We ran r²SCAN on HSE06 geometries on B on Al's site next to Li on Al's site in wurtzite AlN (P63mc) (charge -1, spin 1/2, about C1 symmetry) and found that its net spin on all the Al atoms is 0.01 electrons, its net spin on all the B atoms is -0.02 electrons, its net spin on all the Li atoms is 0.02 electrons and its net spin on all the N atoms is 0.99 electrons.